r²SCAN run on tetragonal ordered Zr0.8Ti0.2N (I4/m, #87) finished: bulk elastic modulus = 263 GPa
GGA-PBEsol run on orthorhombic Ti2Pd3 (Cmcm, #63) finished: bulk elastic modulus = 177 GPa
r²SCAN run on monoclinic Ca2MnTaO6 (P2_1/m, #11) finished: bulk elastic modulus = 160 GPa
r2SCAN+rVV10 run on beta-V2O5 (P2_1/m, #11) finished: bulk elastic modulus = 66 GPa [experiment: V2O5 (Pmmn): bulk modulus = 50 GPa]
r2SCAN+rVV10 run on trigonal Li3LaBi2 (P-3m1, #164) finished: bulk elastic modulus = 40 GPa
r²SCAN run on Cr3Si-type Zr3Hg finished: bulk elastic modulus = 110 GPa
r²SCAN run on ScNi4Si2 (P42/mnm) finished: bulk elastic modulus = 180 GPa
r²SCAN run on orthorhombic Nb3GaN (Cmcm, #63) finished: bulk elastic modulus = 220 GPa
r2SCAN+rVV10 run on BeSiP2 (I-42d) finished: bulk elastic modulus = 101 GPa
r²SCAN run on monoclinic LaZrTa3O11 (C2, #5) finished: bulk elastic modulus = 173 GPa
r2SCAN+rVV10 run on Sr2MgAs2 (Ibam) finished: bulk elastic modulus = 46 GPa
r2SCAN+rVV10 run on orthorhombic LiLa3Se4 (Cmmm, #65) finished: bulk elastic modulus = 60 GPa
r²SCAN run on orthorhombic ordered CuTe0.25S0.75 (Pmn2_1, #31) finished: bulk elastic modulus = 80 GPa
r²SCAN run on RbCu2TaTe4 (Ama2) finished: bulk elastic modulus = 19 GPa
r2SCAN+U run on trigonal MnO2 (P-31m, #162) finished: bulk elastic modulus = 239 GPa [experiment: MnO2 (pyrolusite, P42/mnm): bulk modulus = 260 GPa (isothermal)]
r²SCAN run on Cd2OS (I-42d) finished: bulk elastic modulus = 81 GPa